{"compound": "Ca21Bi8Br18", "space_group": "Fm-3m", "system": "(100) surface", "method": "r²SCAN", "E_surf [J/m2]": 0.3}
{"compound": "monoclinic PdCo₄ (311) surface", "space_group": "C2/c, monoclinic", "method": "r²SCAN+rVV10", "E_surf [J/m2]": 2.4}
{"compound": "cubic Mn₃Cu₂Se₄ (110) surface", "space_group": "P-43m, cubic", "method": "r²SCAN", "remark": "perhaps lowered by a distortion", "E_surf [J/m2]": 0.5}
{"compound": "ZnBe(SeO4)2", "space_group": "P-4", "system": "(210) surface", "method": "r²SCAN", "E_surf [J/m2]": 0.7}
{"compound": "triclinic Ag₂CoSO₄F₃ (110) surface", "space_group": "P1, triclinic", "system": "alternative termination", "method": "r²SCAN", "remark": "may be polar", "E_surf [J/m2]": 0.3}
{"compound": "tetragonal MnLi₂O₂ (102) surface", "space_group": "I-42d, tetragonal", "method": "r²SCAN", "remark": "perhaps lowered by a distortion", "E_surf [J/m2]": 0.5}
{"compound": "Ti4N", "space_group": "Cmmm", "system": "(110) surface", "method": "r²SCAN", "E_surf [J/m2]": 2.2}
{"compound": "monoclinic MgCu₂GeSe₄ (230) surface", "space_group": "Pc, monoclinic", "method": "r²SCAN+rVV10", "E_surf [J/m2]": 0.5}
{"compound": "TiMo2Si", "space_group": "P42/mmc", "system": "(102) surface", "method": "r²SCAN", "E_surf [J/m2]": 2.6}
{"compound": "orthorhombic NbTe₅ (041) surface", "space_group": "Cmcm, orthorhombic", "method": "r²SCAN+rVV10", "E_surf [J/m2]": 0.2}
{"compound": "trigonal Sc₃N (10-13) surface", "space_group": "P-3m1, trigonal", "method": "r²SCAN", "E_surf [J/m2]": 1.4}
{"compound": "monoclinic Cs₅Ge₂TeS₆ (010) surface", "space_group": "P2₁/c, monoclinic", "method": "r²SCAN", "E_surf [J/m2]": 0.1}
{"compound": "rhombohedral Fe₈NbZr₂Sc (01-15) surface", "space_group": "R3m, rhombohedral", "method": "r²SCAN+rVV10", "E_surf [J/m2]": 2.8}
{"compound": "hexagonal Cr₂MgC (0001) surface", "space_group": "P6₃/mmc, hexagonal", "method": "PBEsol", "E_surf [J/m2]": 1.6}
{"compound": "MnP-type NiGe (111) surface", "system": "spin-restricted", "method": "r²SCAN", "E_surf [J/m2]": 1.4}
{"compound": "hexagonal VAs (021) surface", "space_group": "P6₃/mmc, hexagonal", "method": "r²SCAN+rVV10", "E_surf [J/m2]": 1.6}